Simulation summary

When NiAgCuAl$_{4}$ [Pm, #6] is calculated with EAM (force field) (remark: doubtful: it relaxed to a cell whose proportions differ from the given one's by over 8%), the transverse speed of sound in a polycrystal is 2.683 km/s and the elastic Debye temperature is 361.4 K.
We ran r²SCAN+SOC on a (1 0 1)-oriented Ba$_{5}$Ag surface [P4/mmm, #123] (8.1 Å thick film) and found that its surface energy is 0.41 J/m2.
When $\mathrm{Si_{Bi}}$ in BiRhF$_{6}$ [R$\bar{3}$, #148] (1/4 substitution) is calculated with r²SCAN+D3(BJ), the substitution energy is -1.76 eV.
When $\mathrm{Pt_{Al}}$ in NiAs-type aluminum phosphide [P6$_{3}$/mmc, #194] (1/18 substitution) is calculated with GGA-PBEsol, the density of states within about 0.4 eV of the Fermi level is 0.143 states/eV per atom.
When neutral $\mathrm{V_{In}}$ in In$_{2}$GaAlN$_{4}$ [Amm2, #38] (32-atom supercell) is calculated with BEEF-vdW, the net spin moment of the cell is 3.001 μB and the largest spin moment on one atom is 0.519 μB.
We ran rVV10 on a freestanding sheet of AsP$_{3}$ [Pm, #6] (2-layer-thick film) and found that its cleavage energy is 0.38 J/m2.
When Ti$_{3}$Nb$_{3}$GeSi$_{2}$ [P$\bar{6}$2m, #189] is calculated with GGA-PBEsol, the volume is 15.7 Å³/atom.
We ran TM on Ga substituting for Be (next to 10 Be, 1 Ni and 3 Zn) in Be6NiZn [R-3m] (1 in 24) (remark: doubtful: it includes the strain energy of another functional's geometry) and found that its substitution energy is 0.66 eV.
We ran GGA-PBEsol on a (11$\bar{2}$0)-oriented SrNiGe$_{2}$ surface [R$\bar{3}$m, #166] (8.0 Å thick film) and found that its work function is 3.60 eV.
We ran HSE on the (10-10) surface of Hf6AuAs2 [P-62m] (19.3 Å film) and found that its work function is 3.99 eV.
We ran AM05 on neutral $\mathrm{V_{N}}$ (site 2 of 3) in ZrTi$_{7}$N$_{8}$ [Cmmm, #65] (32-atom supercell) and found that its density of states within about 0.4 eV of the Fermi level is 0.419 states/eV per atom.
When $\mathrm{Al_{Mn}}$ in RaMn$_{2}$O$_{3}$ [C2/m, #12] (1/12 substitution) is calculated with HSE (remark: doubtful: the moment doesn't fit the electron count, so bands are partly filled on this k-mesh), the calculated widest gap near the Fermi level is 2.386 eV, the calculated gap between filled and empty levels is 0.000 eV, the net spin moment of the cell is 4.512 μB and the largest spin moment on one atom is 4.483 μB.
When neutral $\mathrm{V_{Se}}$ (site 2 of 2) in Y$_{2}$Se$_{3}$ (yttrium(III) selenide) [C2/m, #12] (30-atom supercell) is calculated with WC (remark: doubtful: the moment doesn't fit the electron count, so bands are partly filled on this k-mesh), the net spin moment of the cell is 1.229 μB and the largest spin moment on one atom is 0.272 μB.
When a (11$\bar{2}$0)-oriented Sc$_{2}$SiSe surface [R$\bar{3}$m, #166] (3.8 Å thick film) is calculated with r²SCAN, the surface energy is 1.15 J/m2.
When neutral $\mathrm{V_{Al}}$ (4-fold site) in Al$_{4}$Ta$_{2}$C$_{5}$ [C2/m, #12] (33-atom supercell) is calculated with HSE12, the density of states within about 0.4 eV of the Fermi level is 0.221 states/eV per atom.
We ran HSE on $\mathrm{B_{Si}}$ in Ba$_{2}$SiSe$_{4}$ [Ama2, #40] (1/4 substitution) and found that its calculated widest gap near the Fermi level is 2.568 eV, its calculated gap between filled and empty levels is 0.465 eV, its net spin moment of the cell is 1 μB and its largest spin moment on one atom is 0.222 μB.
When a freestanding sheet of In$_{5}$GaSe$_{3}$S$_{3}$ [Cm, #8] (2-layer-thick film) is calculated with r²SCAN+D3(BJ)-ATM (remark: doubtful), the ionization energy is 6.05 eV.
When $\mathrm{Mo_{Ti}}$ in Ti$_{3}$AuH$_{3}$ [Pm$\bar{3}$n, #223] (1/12 substitution) is calculated with WC, the density of states within about 0.4 eV of the Fermi level is 0.598 states/eV per atom.
When neutral $\mathrm{V_{Au}}$ (next to 12 Au) in Au$_{4}$Ag [I4/mmm, #139] (25-atom supercell) is calculated with r²SCAN, the density of states within about 0.4 eV of the Fermi level is 0.254 states/eV per atom.
When neutral $\mathrm{V_{Se}}$ (site 4 of 5) in Ta$_{2}$W$_{2}$Se$_{5}$Te$_{3}$ [P1, #1] (relative to the pure elements, supercell of 24 atoms) is calculated with PET-MAD-S 1.6 (machine-learned potential) (remark: doubtful: it includes the strain energy of another functional's geometry), the defect formation energy is 3.68 eV.
When a (1 0 0)-oriented SrCa$_{2}$Zn$_{2}$ surface [Cmmm, #65] (4.4 Å thick film) is calculated with r²SCAN, the surface energy is 0.62 J/m2.
We ran r²SCAN on a neutral N vacancy (site 5 of 6) in Sc4InGaN6 [Pmm2] (24-atom cell, from the pure elements) and found that its defect formation energy is 3.45 eV.
When Mn$_{2}$CoBi$_{3}$S$_{6}$ [C2/m, #12] is calculated with HISS, the calculated band gap is 0.00 eV.
We ran r²SCAN on $\mathrm{Y_{In}}$ in CsCl-type PdIn (1/16 substitution) and found that its lattice constant a is 3.282 Å, its mean distance from the doped site to its 8 nearest neighbours is 2.902 Å and its change in volume per atom is 1.317 %.